DFT results

At the r2SCAN+U level, ZnGaCrO4 (space group Imma) shows a hole effective mass along [010] of 3.0 mₑ, a hole effective mass along a of 14 mₑ and a m_h* (∥ c) of 20 mₑ.